Computed values

[DFT (LDA)] Fe1 S1 in P4/nmm: density of states within about 0.2 eV of the Fermi level = 0.534 states/eV per atom, mean Fermi velocity = 3.123 10⁵ m/s
[DFT (LDA)] Co1 Fe4 Mn1 in Pm: density of states within about 0.2 eV of the Fermi level = 1.283 states/eV per atom, spin polarisation near the Fermi level = 13.15 %, largest spin moment on one atom = 2.396 μB